Simulation summary

* Ni3Sn-type La3Al (P63/mmc), (0001) surface, 13.4 Å film: DFT-LDA (remark: doubtful) electronic DOS in a window of about ±0.2 eV centered on the Fermi energy 1.212 states/eV per atom
* Sc2TeSe (P-6m2), (11-20) surface, 3.9 Å film: v2-sregTM electronic DOS in a window of about ±0.2 eV centered on the Fermi energy 0.861 states/eV per atom
* Co2Ni (I4/mmm): GGA-PBEsol electronic DOS in a window of about ±0.2 eV centered on the Fermi energy 1.097 states/eV per atom, average Fermi velocity 3.130 10⁵ m/s, degree of spin polarisation around E_F -72.85 %, largest on-site spin moment 1.709 μ_B
* AgIn4 (I4/mmm), (110) surface, 4.6 Å film: HSE06 hybrid DFT (remark: doubtful) electronic DOS in a window of about ±0.2 eV centered on the Fermi energy 0.386 states/eV per atom
* Sc3Zn4Al2 (C2/m), (110) surface, 7.7 Å film: TM electronic DOS in a window of about ±0.2 eV centered on the Fermi energy 0.819 states/eV per atom
* Rh5InAl4 (P4/mmm), (101) surface, 8.7 Å film: r2SCAN meta-GGA electronic DOS in a window of about ±0.2 eV centered on the Fermi energy 0.373 states/eV per atom
* alpha-Ti(10-11) slab (P63/mmc), film thickness 19.8 Å: HSE06 hybrid DFT electronic DOS in a window of about ±0.2 eV centered on the Fermi energy 0.667 states/eV per atom
* Rh5Zn (P4/mmm): EV93 electronic DOS in a window of about ±0.2 eV centered on the Fermi energy 1.278 states/eV per atom
* W7Mo5(100) slab (C2/m), film thickness 13.3 Å: HSE06 hybrid DFT electronic DOS in a window of about ±0.2 eV centered on the Fermi energy 0.478 states/eV per atom
* TiNbFe4(10-10) slab (P-3m1), film thickness 4.0 Å: r2SCAN meta-GGA (remark: doubtful) electronic DOS in a window of about ±0.2 eV centered on the Fermi energy 1.177 states/eV per atom, degree of spin polarisation around E_F -38.91 %, largest on-site spin moment 2.829 μ_B
* KNa2CrO4 (I-42m): r²SCAN+rVV10 electronic DOS in a window of about ±0.2 eV centered on the Fermi energy 0.280 states/eV per atom, degree of spin polarisation around E_F 100 %, largest on-site spin moment 0.817 μ_B
* K2VBr6 (Fm-3m): GGA-PBEsol electronic DOS in a window of about ±0.2 eV centered on the Fermi energy 0.660 states/eV per atom, degree of spin polarisation around E_F 100 %, G_VRH 6.09 GPa, VRH-averaged elastic modulus E 16.19 GPa, elastic stiffness constant C11 19.83 GPa, elastic stiffness constant C12 13.63 GPa
* HfCoSi(100) slab (P4/nmm), film thickness 7.4 Å: HSE06 hybrid DFT electronic DOS in a window of about ±0.2 eV centered on the Fermi energy 0.350 states/eV per atom
* HfAuAg, (110) film, thickness ≈ 8 Å, Hg substituted for the outermost Ag: GGA-PBEsol electronic DOS in a window of about ±0.2 eV centered on the Fermi energy 0.669 states/eV per atom
* Hf5TiN5(100) slab (C2/m), film thickness 14.1 Å: GGA-PBEsol electronic DOS in a window of about ±0.2 eV centered on the Fermi energy 0.462 states/eV per atom
* MgHfSb(001) slab (P4/nmm), film thickness 22.0 Å: r2SCAN meta-GGA electronic DOS in a window of about ±0.2 eV centered on the Fermi energy 0.319 states/eV per atom
* WCo5(10-10) slab (P-62m), film thickness 11.3 Å: r2SCAN meta-GGA electronic DOS in a window of about ±0.2 eV centered on the Fermi energy 0.990 states/eV per atom, degree of spin polarisation around E_F -31.82 %, largest on-site spin moment 1.862 μ_B
* ZrIrCuAl(110) slab (F-43m), film thickness 8.9 Å: WC electronic DOS in a window of about ±0.2 eV centered on the Fermi energy 0.610 states/eV per atom
* Zr2AgIn(110) slab (P4/mmm), film thickness 6.6 Å: HISS electronic DOS in a window of about ±0.2 eV centered on the Fermi energy 0.614 states/eV per atom
* Hf2VSnS8 (P2/m), sheet, 1 layer thick: vdW-DF-C09 electronic DOS in a window of about ±0.2 eV centered on the Fermi energy 0.346 states/eV per atom, degree of spin polarisation around E_F 98.16 %, largest on-site spin moment 1.087 μ_B
* Pd3CuZn (Cmcm), (010) surface, 8.3 Å film: r2SCAN meta-GGA electronic DOS in a window of about ±0.2 eV centered on the Fermi energy 0.433 states/eV per atom
* V4NiGa(100) slab (Cmmm), film thickness 9.8 Å: r2SCAN meta-GGA electronic DOS in a window of about ±0.2 eV centered on the Fermi energy 0.979 states/eV per atom
* Zr2TiCu (P4/mmm): r²SCAN+D3(BJ)-ATM electronic DOS in a window of about ±0.2 eV centered on the Fermi energy 0.719 states/eV per atom, average Fermi velocity 2.927 10⁵ m/s
* Y4ZnAl(101) slab (P4/mmm), film thickness 10.1 Å: r2SCAN meta-GGA electronic DOS in a window of about ±0.2 eV centered on the Fermi energy 1.217 states/eV per atom